Computed values

magnesium metavanadate (C2/m), (001) in-plane biaxial strain of -1.6% by PBEsol (remark: doubtful: this method may have relaxed the cell to another structure than the given one) → elastic strain energy 0.992 meV atom⁻¹, average in-plane stress (σxx + σyy)/2 (tensile > 0) -0.755 GPa
ScInAl2N4 (scandium indium aluminum nitride) (P2/m), biaxially strained by +2% in the (001) plane, cell otherwise fixed by MACE-MPA-0 (machine-learned potential) → elastic strain energy 13.12 meV atom⁻¹, average in-plane stress (σxx + σyy)/2 (tensile > 0) 9.710 GPa
Sr2AsCl (R-3m), +1% biaxial strain in the (0001) plane by LDA → elastic strain energy 1.131 meV atom⁻¹, average in-plane stress (σxx + σyy)/2 (tensile > 0) 0.665 GPa
PbSn2ZnS4 (Cm), -3% biaxial strain in the (100) plane by r2SCAN+SOC → elastic strain energy 7.299 meV atom⁻¹, average in-plane stress (σxx + σyy)/2 (tensile > 0) -1.541 GPa
wurtzite gallium phosphide (P63mc), uniaxial strain ∥ [11-20]: +1.6% by LDA → elastic strain energy 2.162 meV atom⁻¹, tension-positive uniaxial stress 2.196 GPa
AlGaO8Sb2 (P2), biaxially strained by +1% in the (001) plane, cell otherwise fixed by r²SCAN → elastic strain energy 3.125 meV atom⁻¹, average in-plane stress (σxx + σyy)/2 (tensile > 0) 4.750 GPa
NiAs-type MgTe (P63/mmc), +1.5% biaxial strain in the (11-20) plane by MACE-MPA-0 (machine-learned potential) → elastic strain energy 3.309 meV atom⁻¹, average in-plane stress (σxx + σyy)/2 (tensile > 0) 1.296 GPa
pyrite palladium diselenide, (001) in-plane biaxial strain of +2.25% by optB86b-vdW → elastic strain energy 5.875 meV atom⁻¹, average in-plane stress (σxx + σyy)/2 (tensile > 0) 2.125 GPa
chalcopyrite copper gallium diselenide, (110) in-plane biaxial strain of +1.5% by PBEsol → elastic strain energy 3.870 meV atom⁻¹, average in-plane stress (σxx + σyy)/2 (tensile > 0) 1.901 GPa
B2GeMgO6 (R-3), (11-20) in-plane biaxial strain of +3% by MACE-MPA-0 (machine-learned potential) → elastic strain energy 15.55 meV atom⁻¹, average in-plane stress (σxx + σyy)/2 (tensile > 0) 8.483 GPa
Ba3SrAg4Se6 (barium strontium silver selenide) (Cm), (100) in-plane biaxial strain of -1% by PET-OMat-S (machine-learned potential) → elastic strain energy 1.310 meV atom⁻¹, average in-plane stress (σxx + σyy)/2 (tensile > 0) -0.754 GPa
AsGa2P (P3m1), (0001) in-plane biaxial strain of -0.5% by r²SCAN → elastic strain energy 0.770 meV atom⁻¹, average in-plane stress (σxx + σyy)/2 (tensile > 0) -0.987 GPa
AgCNO (Cmcm), (010) in-plane biaxial strain of +0.8% by MACE-MPA-0+D3(BJ) (machine-learned potential) → elastic strain energy 0.187 meV atom⁻¹, average in-plane stress (σxx + σyy)/2 (tensile > 0) 0.232 GPa
Ca2Si (Fm-3m), +4.5% uniaxial strain along [001], other dimensions held by WC → elastic strain energy 15.29 meV atom⁻¹, tension-positive uniaxial stress 3.596 GPa
Al3InPSb3 (R3m), [11-20] axis strained by -3%, remaining dimensions unchanged by LDA → elastic strain energy 8.675 meV atom⁻¹, tension-positive uniaxial stress -3.424 GPa
Ba2BiNbO6 (barium bismuth niobium oxide) (R-3), (0001) in-plane biaxial strain of -1% by PET-OMat-S (machine-learned potential) → elastic strain energy 2.121 meV atom⁻¹, average in-plane stress (σxx + σyy)/2 (tensile > 0) -2.076 GPa
Na2TlNbO4 (sodium thallium niobium oxide) (I-42m), biaxially strained by -3% in the (001) plane, cell otherwise fixed by LDA → elastic strain energy 14.30 meV atom⁻¹, average in-plane stress (σxx + σyy)/2 (tensile > 0) -5.366 GPa
HTeY (P-6m2), [0001] axis strained by -3.6%, remaining dimensions unchanged by MS-PBEl → elastic strain energy 12.38 meV atom⁻¹, tension-positive uniaxial stress -5.573 GPa
K4ZnSb2 (R-3m), +2% biaxial strain in the (10-10) plane, other dimensions held by PET-OMAD-S+D3(BJ) (machine-learned potential) → elastic strain energy 3.370 meV atom⁻¹, average in-plane stress (σxx + σyy)/2 (tensile > 0) 0.680 GPa
CsSnH (cesium tin hydride) (Ama2), sheared by +1.5% between the [010] and [100] axes by r2SCAN+SOC → elastic strain energy 0.037 meV atom⁻¹, tangential stress 0.023 GPa
Na2O6TeTi (R3), biaxially strained by -2.4% in the (0001) plane, cell otherwise fixed by PBEsol → elastic strain energy 13.99 meV atom⁻¹, average in-plane stress (σxx + σyy)/2 (tensile > 0) -7.803 GPa
Al6AsP2Sb3 (P3m1), biaxially strained by +3% in the (11-20) plane, cell otherwise fixed by PET-OMAD-S (machine-learned potential) → elastic strain energy 19.62 meV atom⁻¹, average in-plane stress (σxx + σyy)/2 (tensile > 0) 3.914 GPa
MgZn5O6 (P-3m1), +1% uniaxial strain along [0001] by rigid-ion Morse (force field) → elastic strain energy 0.847 meV atom⁻¹, tension-positive uniaxial stress 2.990 GPa
Sr2Bi2O7 (strontium bismuth oxide) (Imma), uniaxial strain ∥ [001]: -0.8% by optB88-vdW → elastic strain energy 0.483 meV atom⁻¹, tension-positive uniaxial stress -1.205 GPa